Relaxed structures from a DFT study of these cases:
- tetrakis(dimethylamido)zirconium adsorbed on a full inhibitor layer of butanethiol (bound by BuSH + OH* → C4H9S* + H2O; 3.0 per nm²) on hydroxylated monoclinic ZrO2(-111), with 4.5 bridging OH per nm²
- the reaction O-H* + Zr(NMe2)4 → O-Zr(NMe2)3* + HNMe2 (Zr(NMe2)4 = tetrakis(dimethylamido)zirconium) at a full inhibitor layer of butanethiol (bound by BuSH + OH* → C4H9S* + H2O; 3.0 per nm²) on hydroxylated monoclinic ZrO2(-111), with 4.5 bridging OH per nm²
- the reaction [C4H9S]* + Zr(NMe2)4 → NMe2* + [C4H9S]Zr(NMe2)3 (Zr(NMe2)4 = tetrakis(dimethylamido)zirconium) at a full inhibitor layer of butanethiol (bound by BuSH + OH* → C4H9S* + H2O; 3.0 per nm²) on hydroxylated monoclinic ZrO2(-111), with 4.5 bridging OH per nm²
- tetrakis(dimethylamido)zirconium adsorbed on a full inhibitor layer of butanethiol (bound by BuSH + OH* → C4H9S* + H2O; 3.0 per nm²), less one molecule per cell, on hydroxylated monoclinic ZrO2(-111), with 4.5 bridging OH per nm²
- the reaction O-H* + Zr(NMe2)4 → O-Zr(NMe2)3* + HNMe2 (Zr(NMe2)4 = tetrakis(dimethylamido)zirconium) at a full inhibitor layer of butanethiol (bound by BuSH + OH* → C4H9S* + H2O; 3.0 per nm²), less one molecule per cell, on hydroxylated monoclinic ZrO2(-111), with 4.5 bridging OH per nm²
- the reaction Zr(NMe2)4 → Zr(NMe2)3* + NMe2* (Zr(NMe2)4 = tetrakis(dimethylamido)zirconium) at a full inhibitor layer of butanethiol (bound by BuSH + OH* → C4H9S* + H2O; 3.0 per nm²), less one molecule per cell, on hydroxylated monoclinic ZrO2(-111), with 4.5 bridging OH per nm²
- the reaction Zr(NMe2)4 → Zr(NMe2)4* (between the inhibitors; Zr(NMe2)4 = tetrakis(dimethylamido)zirconium) at a full inhibitor layer of butanethiol (bound by BuSH + OH* → C4H9S* + H2O; 3.0 per nm²), less one molecule per cell, on hydroxylated monoclinic ZrO2(-111), with 4.5 bridging OH per nm²
- the reaction [C4H9S]* + Zr(NMe2)4 → NMe2* + [C4H9S]Zr(NMe2)3 (Zr(NMe2)4 = tetrakis(dimethylamido)zirconium) at a full inhibitor layer of butanethiol (bound by BuSH + OH* → C4H9S* + H2O; 3.0 per nm²), less one molecule per cell, on hydroxylated monoclinic ZrO2(-111), with 4.5 bridging OH per nm²

They can include metastable forms and reference structures, such as a clean host or a free molecule. Learned potentials proposed many of the starting structures, and made any amorphous part.

A slab (C20H60N4O75S3Zr37), relaxed in r2SCAN+rVV10 with the first 45 atoms held:
199
Lattice="11.9703 0 0 -4.9808 11.1149 0 0 0 30" pbc="T T F"
H 0.136 2.003 6.001
H 6.455 5.707 6.001
H 0.808 9.414 6
H 7.439 2.711 6.131
H 1.79 6.416 6.131
H -3.862 10.115 6.135
O -0.314 2.757 6.399
O 6.005 6.461 6.4
O 0.357 10.167 6.4
O 7.946 3.331 6.665
O 2.297 7.037 6.664
O -3.355 10.739 6.665
O 10.665 0.424 7.316
O 5.014 4.129 7.315
O -0.636 7.834 7.316
O 4.149 0.677 7.63
O 8.146 0.699 7.563
Zr 9.684 2.355 7.648
O -1.501 4.382 7.631
O 2.496 4.404 7.561
Zr 4.033 6.059 7.648
O -3.155 8.109 7.562
O 4.819 8.087 7.63
Zr -1.617 9.764 7.648
Zr 3.741 2.632 8.046
Zr -1.91 6.337 8.046
Zr 4.411 10.042 8.046
Zr 6.226 0.108 8.101
Zr 0.575 3.813 8.1
Zr 6.894 7.518 8.101
O 1.751 2.014 8.175
O 8.07 5.719 8.178
O 2.42 9.424 8.178
Zr 0.501 0.4 8.405
Zr 6.821 4.106 8.405
Zr 1.17 7.811 8.405
O 5.89 2.14 8.743
O 0.24 5.845 8.743
O 6.559 9.55 8.743
O -0.659 2.231 9.026
O 5.661 5.936 9.027
O 0.01 9.641 9.027
O 8.57 3.07 9.241
O 2.919 6.775 9.241
O -2.731 10.48 9.241
O 3.802 3.011 9.992
O -1.849 6.732 9.969
O 4.466 10.409 9.99
O 6.684 0.194 10.325
O 1.033 3.886 10.307
O 7.341 7.609 10.315
O 0.25 0.32 10.541
O 6.557 4.013 10.547
O 0.914 7.723 10.547
Zr -0.089 5.73 10.832
Zr 6.226 9.444 10.843
Zr 5.553 2.04 10.864
O 4.246 0.47 11.026
O -1.404 4.163 11.019
O 4.917 7.873 11.061
Zr -0.275 2.334 11.163
Zr 6.038 6.042 11.188
Zr 0.399 9.743 11.173
Zr 8.623 3.548 11.251
Zr 2.97 7.25 11.283
Zr -2.675 10.973 11.261
O 9.737 1.727 11.406
O 4.091 5.43 11.43
O -1.555 9.148 11.432
Zr 8.425 0.154 11.583
Zr 2.781 3.855 11.581
Zr -2.88 7.577 11.551
O 8.11 5.572 11.846
O 1.799 1.874 11.889
O 2.473 9.263 11.888
O 7.303 1.994 12.118
O 1.649 5.68 12.079
O -4.001 9.424 12.101
O -1.154 6.572 12.388
O 5.244 10.34 12.437
O 4.551 2.915 12.475
O -0.2 2.799 13.172
O 6.087 6.472 13.22
O 0.478 10.282 13.169
O 8.972 3.636 13.434
O -2.34 11.087 13.446
O 3.328 7.314 13.503
O -3.219 7.466 13.64
O 8.087 0.04 13.665
O 2.478 3.79 13.693
Zr 1.518 1.785 14.04
Zr 7.86 5.464 13.985
Zr 2.193 9.164 14.033
O 0.879 7.587 14.058
Zr 7.74 2.056 14.296
O 6.576 3.872 14.28
Zr 2.061 5.778 14.296
Zr -1.087 7.002 14.312
Zr -3.54 9.479 14.297
O 0.28 0.179 14.387
Zr 4.572 3.338 14.441
Zr 5.257 10.685 14.379
O 0.134 5.19 14.697
O -1.492 8.969 14.726
Zr -0.614 11.035 14.744
O 5.805 1.522 14.787
O 9.777 1.527 14.804
Zr -1.301 3.618 14.751
O 6.514 8.899 14.82
Zr 5.08 7.298 14.901
O 4.013 9.159 15.039
O 3.322 1.794 15.099
O 4.035 5.33 15.11
O -2.324 5.502 15.07
O 0.393 2.633 15.73
O 6.829 6.227 15.657
O 1.097 10.033 15.681
H 0.09 1.964 16.353
H 7.321 6.616 16.383
H -0.209 7.815 16.494
H 5.739 4.157 16.584
H 1.159 9.643 16.558
S 8.974 3.035 16.746
S 1.986 6.934 16.748
S -2.433 10.29 16.675
H 4.641 2.73 16.888
H -0.249 6.109 17.056
H 8.937 5.379 17.181
C 0.217 7.086 17.203
H 11.718 0.002 17.316
H 1.85 1.409 17.266
C 5.37 3.443 17.327
N 4.952 7.553 17.322
H 3.458 9.066 17.292
H 1.859 4.078 17.434
H 5.11 9.68 17.366
H 7.035 8.038 17.544
H 6.23 2.822 17.615
C 8.564 4.519 17.739
C 4.441 8.877 17.71
C 1.808 0.439 17.765
H 7.48 4.598 17.811
C 6.241 7.442 18.029
H 6.572 6.404 18.115
H -0.103 9.689 18.088
C 0.402 0.049 18.198
H 0.308 4.267 18.245
C 1.379 4.062 18.42
N 4.792 4.134 18.451
Zr 3.684 5.888 18.528
H 2.457 0.505 18.644
C -0.055 7.612 18.605
H 7.426 10.139 18.583
H 1.467 9.139 18.692
H -0.463 1.931 18.833
H 1.451 3.034 18.795
H -1.14 7.547 18.762
H 4.392 8.965 18.802
C 0.382 9.052 18.836
H 9.701 0.261 19.133
H -1.729 4.289 19.074
C 9.166 4.491 19.136
H 6.156 7.827 19.052
H 3.844 2.387 19.207
C -0.218 0.954 19.262
N 1.996 4.989 19.338
H 0.416 6.945 19.332
C 4.536 3.183 19.524
H 8.579 2.489 19.627
H 9.067 5.497 19.568
H 5.47 2.694 19.839
C 10.497 0.349 19.876
H 0.524 1.137 20.048
C 8.506 3.488 20.068
H 7.436 3.721 20.13
C 0.001 9.56 20.22
N 4.179 6.73 20.322
H 2.543 8.04 20.264
H -1.085 9.548 20.344
H 5.72 10.463 20.267
H 4.101 3.675 20.395
H 0.345 10.584 20.377
C 1.417 4.884 20.649
H 10.122 0.96 20.697
H 0.334 5.101 20.651
H 5.851 5.528 20.712
C 3.386 7.783 20.911
H 0.43 8.935 21.007
H 1.525 3.864 21.057
H 3.971 8.702 21.074
C 5.252 6.304 21.193
H 1.901 5.573 21.343
H 10.19 3.275 21.416
H 5.923 7.141 21.442
C 9.12 3.499 21.46
H 9.013 4.481 21.928
H 2.973 7.486 21.887
H 8.651 2.764 22.118
H 4.87 5.903 22.145

A slab (C10H33NO75S2Zr36), relaxed in r2SCAN+rVV10 with the first 45 atoms held:
157
Lattice="11.9703 0 0 -4.9808 11.1149 0 0 0 30" pbc="T T F"
H 0.136 2.003 6.001
H 6.455 5.707 6.001
H 0.808 9.414 6
H 7.439 2.711 6.131
H 1.79 6.416 6.131
H -3.862 10.115 6.135
O -0.314 2.757 6.399
O 6.005 6.461 6.4
O 0.357 10.167 6.4
O 7.946 3.331 6.665
O 2.297 7.037 6.664
O -3.355 10.739 6.665
O 10.665 0.424 7.316
O 5.014 4.129 7.315
O -0.636 7.834 7.316
O 4.149 0.677 7.63
O 8.146 0.699 7.563
Zr 9.684 2.355 7.648
O -1.501 4.382 7.631
O 2.496 4.404 7.561
Zr 4.033 6.059 7.648
O -3.155 8.109 7.562
O 4.819 8.087 7.63
Zr -1.617 9.764 7.648
Zr 3.741 2.632 8.046
Zr -1.91 6.337 8.046
Zr 4.411 10.042 8.046
Zr 6.226 0.108 8.101
Zr 0.575 3.813 8.1
Zr 6.894 7.518 8.101
O 1.751 2.014 8.175
O 8.07 5.719 8.178
O 2.42 9.424 8.178
Zr 0.501 0.4 8.405
Zr 6.821 4.106 8.405
Zr 1.17 7.811 8.405
O 5.89 2.14 8.743
O 0.24 5.845 8.743
O 6.559 9.55 8.743
O -0.659 2.231 9.026
O 5.661 5.936 9.027
O 0.01 9.641 9.027
O 8.57 3.07 9.241
O 2.919 6.775 9.241
O -2.731 10.48 9.241
O 3.799 2.991 9.986
O -1.853 6.705 9.991
O 4.459 10.401 9.988
O 6.679 0.185 10.317
O 1.03 3.898 10.311
O 7.347 7.602 10.329
O 0.24 0.309 10.538
O 6.559 4.02 10.547
O 0.917 7.72 10.544
Zr -0.106 5.734 10.836
Zr 6.232 9.442 10.843
Zr 5.564 2.028 10.852
O -1.405 4.172 11.044
O 4.251 0.464 11.058
O 4.924 7.87 11.074
Zr -0.281 2.328 11.166
Zr 6.044 6.034 11.209
Zr 0.393 9.738 11.17
Zr 8.613 3.551 11.263
Zr 2.982 7.266 11.268
Zr -2.68 10.957 11.266
O 9.736 1.728 11.408
O 4.07 5.432 11.417
O -1.566 9.139 11.403
Zr 8.421 0.155 11.581
Zr 2.781 3.839 11.553
Zr -2.876 7.567 11.588
O 1.783 1.85 11.877
O 8.124 5.567 11.876
O 2.455 9.267 11.894
O 7.297 1.996 12.09
O 1.642 5.696 12.105
O -4.001 9.411 12.107
O 4.562 2.932 12.444
O -1.058 6.648 12.448
O 5.227 10.338 12.421
O -0.214 2.808 13.17
O 6.069 6.383 13.231
O 0.437 10.16 13.194
O 8.932 3.64 13.45
O 3.258 7.346 13.482
O -2.343 11.063 13.457
O 2.437 3.721 13.63
O 8.069 0.041 13.663
O -3.217 7.445 13.66
Zr 1.51 1.771 14.042
Zr 7.824 5.464 14.04
Zr 2.169 9.173 14.059
Zr 2.067 5.727 14.195
Zr 7.722 2.043 14.322
Zr -3.561 9.458 14.32
O 0.272 0.172 14.359
Zr 4.551 3.296 14.4
O 6.556 3.854 14.414
Zr -1.065 6.967 14.4
Zr 5.249 10.684 14.362
O 0.972 7.538 14.589
O 5.765 1.458 14.69
O 0.151 5.142 14.713
O 9.822 1.537 14.751
Zr -1.32 3.584 14.751
O -1.494 8.935 14.772
O 6.47 8.918 14.772
Zr -0.642 11.004 14.773
Zr 5.012 7.324 14.935
O 3.956 5.254 14.966
O 3.304 1.79 15.126
O -2.322 5.48 15.116
O 3.972 9.205 15.07
O 0.359 2.612 15.74
O 6.836 6.351 15.69
O 1.069 10.063 15.759
H 0.075 1.901 16.326
H 0.864 9.394 16.421
H 7.203 6.618 16.535
S 8.709 2.812 16.653
S -2.518 10.259 16.683
H 11.572 0.055 17.033
H 6.99 4.459 16.983
N 4.413 7.245 16.958
H 4.812 5.19 17.153
H 1.77 1.371 17.32
H 3.899 9.263 17.282
H 6.35 1.5 17.387
H 5.135 2.765 17.441
C 1.624 0.373 17.741
C 7.659 3.921 17.654
C 4.62 6.064 17.771
C 4.102 8.353 17.841
C 0.156 0.047 17.984
C 5.836 2.188 18.064
H 8.313 4.648 18.141
H 7.067 10.132 18.349
H 3.742 5.851 18.4
H 9.41 0.516 18.494
H 5.474 6.19 18.461
H 3.221 8.127 18.464
H 4.929 8.554 18.542
H 4.394 0.668 18.616
H -0.536 2.011 18.559
H 2.15 0.358 18.698
C 6.85 3.14 18.684
C 11.467 0.998 18.979
C 5.055 1.391 19.097
H 7.527 2.572 19.331
H 6.327 3.86 19.327
C 10.063 0.559 19.369
H 5.736 0.835 19.746
H 4.447 2.041 19.731
H 5.097 10.686 19.835
H 0.127 1.06 19.874
H 9.614 1.259 20.076

A molecule (C10H27N3SZr), relaxed in r2SCAN+rVV10:
42
C10H27N3SZr
C -3.651 2.627 -3.137
C -2.526 2.742 -2.118
C -1.405 1.741 -2.375
C -0.295 1.836 -1.34
S 1.055 0.63 -1.671
H -3.28 2.802 -4.149
H -4.093 1.628 -3.117
H -4.446 3.348 -2.944
H -2.926 2.586 -1.109
H -2.117 3.758 -2.129
H -1.807 0.723 -2.373
H -0.982 1.901 -3.372
H -0.714 1.672 -0.342
H 0.15 2.834 -1.346
Zr 0.977 -0.703 0.443
C 1.762 1.58 2.141
N 2.073 0.183 1.918
C 3.205 -0.264 2.695
H 2.603 2.237 1.877
H 0.908 1.892 1.526
H 1.496 1.776 3.189
H 4.112 0.316 2.465
H 3.414 -1.316 2.493
H 3.019 -0.16 3.773
C -1.636 -0.295 2.256
N -0.956 -0.79 1.083
C -1.866 -1.354 0.105
H -0.916 0.122 2.963
H -2.19 -1.094 2.769
H -2.364 0.49 2.002
H -1.322 -1.681 -0.791
H -2.405 -2.227 0.501
H -2.617 -0.621 -0.226
C 1.233 -3.908 0.079
N 1.723 -2.552 0.067
C 3.087 -2.439 -0.415
H 1.261 -4.357 -0.924
H 1.834 -4.548 0.74
H 0.202 -3.933 0.435
H 3.413 -1.387 -0.418
H 3.795 -2.991 0.22
H 3.193 -2.805 -1.445
